amorphous InGaZnO₄ with a low mass density of 5.53 g cm⁻³, Ga atom (bonded to 4 O; 3.44 Å from the defect) at interstitial H (charge -1; as a hydroxyl; nearest metals In at 2.5 Å, In at 2.7 Å, Ga at 2.9 Å, In at 3.0 Å and Ga at 3.0 Å)
functional: r²SCAN
remark: not checked against measurements; a learned potential made the glass; it may ionize in a larger cell; metals trap two of the electrons, and in HSE06 such forms are almost never as stable as charge +1; without the cell's charged background, about 0.2 eV higher per unit of positive charge; with the core hole its sign may differ
initial-state Ga 1s binding-energy shift (relative to its element's mean in the defect-free film): 0.01 eV
initial-state Ga 1s binding-energy shift (relative to the same atom without the defect): -0.23 eV

C54 TiSi2 [Fddd], vanadium (V, which isn't a vacancy) on Ti's site next to a vacancy of Ti, in the lowest form on its migration path
functional: GGA-PBEsol
remark: a rival form or path lies close; not checked against measurements
relaxation volume: -8.1 Å³